Compound & Space group & Functional & Mean distance from the Zr site to its 14 nearest neighbours [Å] \\
\hline
Zr$_{2}$TaMo$_{3}$ & P2/m & DFT (r2SCAN) & 3.056 \\